Calculated properties

NaBa$_{2}$Sr$_{2}$B$_{3}$N$_{6}$ (Fmmm) | SevenNet-l3i5 (machine-learned potential) | E$_{form}$: -1.07 eV per atom
Cd$_{2}$HgS$_{3}$ (I4/mmm) | r2SCAN (remark: doubtful) | E$_{form}$: -0.48 eV per atom
MgC$_{4}$O$_{4}$ (I4$_{1}$/amd) | PBEsol | E$_{form}$: -0.99 eV per atom
GaAl2C (R-3m) | RPA@r2SCAN | E$_{form}$: -0.09 eV per atom
Ru4IrNiAl6 (P4mm) | SevenNet-l3i5 (machine-learned potential) | E$_{form}$: -0.74 eV per atom
Pb$_{2}$CuWO$_{6}$ (C2/m) | PBEsol | E$_{form}$: -1.47 eV per atom
Au$_{3}$Zn (Immm) | PBEsol | E$_{form}$: -0.14 eV per atom
Co$_{7}$Ir (I4/mmm) | PBEsol | E$_{form}$: 0.14 eV per atom
Ti$_{3}$CrTe$_{6}$ (R-3) | PET-OMat-S (machine-learned potential) | E$_{form}$: -0.60 eV per atom
Ti$_{2}$Co$_{3}$Si (P6$_{3}$/mmc) | optB86b-vdW (remark: doubtful: it includes the strain energy of another functional's geometry) | E$_{form}$: -0.63 eV per atom
Au$_{2}$GaSb$_{2}$ (Cmc2$_{1}$) | HSE06 | E$_{form}$: -0.03 eV per atom
Sr$_{4}$In$_{6}$O$_{12}$S (I-43m) | PBEsol+D3(BJ) | E$_{form}$: -1.88 eV per atom
Mn3CoNi4 (I4/mmm) | SevenNet-0 (machine-learned potential) (remark: doubtful: it relaxed to a cell whose proportions differ from the given one's by over 8%) | E$_{form}$: -0.01 eV per atom
Cd$_{3}$Be$_{2}$S$_{3}$Te$_{2}$ (I-4m2) | PET-OMAD-S (machine-learned potential) | E$_{form}$: -0.51 eV per atom
NiPdSn$_{8}$ (C222) | LAK (remark: doubtful: it includes the strain energy of another functional's geometry) | E$_{form}$: 0.11 eV per atom
GdAuAl$_{4}$Ge$_{2}$ (R-3m) | SevenNet-l3i5 (machine-learned potential) | E$_{form}$: -0.46 eV per atom